First-principles data

Task: estimate the scalar-relativistic r²SCAN result for a single gas-phase pair of neutral Kr and Cs atoms (energies in the center-of-mass system, collision at zero impact parameter, lowest state found) (remark: not checked against measurements).
Answer: distance of closest approach at 1000 eV 0.698 Å and distance of closest approach at 3000 eV 0.489 Å